r²SCAN+rVV10 gives P21/c ZrO<sub>2</sub> with 6.25% of the cations replaced by Si (on a (001) polar-phase template at -1% epitaxial strain, in its own energetically favored orientation, one Zr<sub>30</sub>Si<sub>2</sub>O<sub>64</sub> quasirandom configuration) (remark: the monoclinic phase is strongly distorted) a mass density of 5.678 g/cc and an effective polar phonon wavenumber of 354 cm-1.
DFT (r2SCAN) gives an isolated 1.88 nm thick (110) slab of Al<sub>3</sub>Sc (scandium trialuminide) (space group Pm-3m) (13-atomic-layer slab, Al termination on both surfaces, 300 K, current ∥ [001]) (remark: not checked against measurements) a ballistic conductance per unit width for a Fermi level shift of -0.2 eV of 13.0 G₀/nm, a ballistic conductance per unit width for a Fermi level shift of -0.1 eV of 13.6 G₀/nm, a ballistic conductance per unit width for a Fermi level shift of +0.1 eV of 11.1 G₀/nm and a ballistic conductance per unit width for a Fermi level shift of +0.2 eV of 10.9 G₀/nm.
ωB97X-D3(BJ) predicts that gaseous SnMe2(vinyl)⁺ (singlet, cation of: dimethyl(vinyl)tin) has a net atomic charge of tin in the Hirshfeld scheme of 0.83 e, a Hirshfeld fragment charge per coordinated methyl group of 0.04 e and a Hirshfeld partial charge on the CH=CH2 group of 0.08 e.
DFT (r2SCAN) gives Ga on Si's site in TiSi2 (space group Fddd) a net Bader charge of gallium of -0.28 e, a μ(Ga) of 0.0 μ_B, a relaxation volume ΔV<sub>rel</sub> of 3.7 Å3, a d<sub>min</sub>(Ga-Si) of 2.56 Å and a d<sub>min</sub>(Ga-Ti) of 2.59 Å.
RPBE//rev-vdW-DF2 predicts that SiHBr on the (110) surface of tungsten (remark: the same calculation in rev-vdW-DF2 missed its lab check) has a ΔE<sub>f</sub> (vs. SiH<sub>4</sub>(g), HBr(g), H<sub>2</sub>(g)) of -2.36 eV.
HSE06 on r²SCAN+rVV10 geometries gives wurtzite GaN with Sr on 8.33% of the cation sites and Zr on 8.33% of the cation sites (stress-free, one quasi-random Ga40Sr4Zr4N48 cell, uniform polarization reversal through the layered hexagonal structure) (remark: not checked against measurements) an energy barrier for polarization reversal of 385.9 meV per formula unit.
ωB97X-D3(BJ) gives gaseous Mo(OH)2Cl2 a net dipole moment of 1.90 D.
B2GP-PLYP-D3(BJ)//ωB97X-D3(BJ) gives the gas-phase ionizing electron–SiCl<sub>2</sub>(OSiH<sub>3</sub>) collision yielding SiCl<sub>2</sub> + SiH<sub>3</sub>O⁺ + 2e (fragment ion rearranged) (remark: not checked against measurements) a thermodynamic threshold (T = 0 K) of 10.02 eV.
DFT (PBEsol) gives a (001) superlattice of anatase TiO2 and HfO2 (1 and 1 cation planes in turn, stress-free, space group C2, the ideal anatase cell's axes a ≤ b) (remark: the same calculation in PBEsol on the r2SCAN+rVV10 structure missed its lab check) a high-frequency dielectric constant along a of 5.22, a high-frequency relative permittivity ε<sub>∞</sub> in the b direction of 5.22 and an electronic (ion-clamped) permittivity along c of 4.88.
DFT (PBEsol) predicts that monoclinic (P21/c) ZrO2 with La on 6.25% of the cation sites and Nb on 6.25% of the cation sites (stress-free, one quasi-random Zr28La2Nb2O64 cell) has a mean static k value at fixed strain of 22.7, a lowest principal static dielectric constant at constant strain of 18.1, an intermediate principal value of the clamped static dielectric tensor of 23.8 and a largest principal static dielectric constant at fixed strain of 26.1.
HSE06 on r²SCAN geometries predicts that an O atom (bonded to 1 In, 1 Ga and 1 Zn; to 1 In, 2 Ga and 1 Zn without the defect; 4.00 Å from the defect) at interstitial H (charge -1; as a hydroxyl; nearest metals Ga at 2.4 Å, In at 2.6 Å, In at 2.7 Å, In at 3.2 Å and In at 3.2 Å) in amorphous oxide with a metal composition of In:Ga:Zn = 2:2:1 (remark: such values missed their lab check; a learned potential made the glass; metals trap two of the electrons, and in HSE06 such forms are almost never as stable as charge +1; includes a lasting rearrangement of the glass) has a ¹⁷O C_Q of -4.44 MHz.
HSE06 on r²SCAN geometries predicts that an O atom (bonded to 2 Ga and 1 Zn; 2.93 Å from the defect) at interstitial H (charge -1; as H on metal; nearest metals Zn at 1.8 Å, In at 1.9 Å, Zn at 2.9 Å, Ga at 3.0 Å and Zn at 3.2 Å) in amorphous oxide with a metal composition of In:Ga:Zn = 1:1:2 (remark: such values missed their lab check; a learned potential made the glass; usually not the lowest form at this charge) has a ¹⁷O C_Q of 5.02 MHz.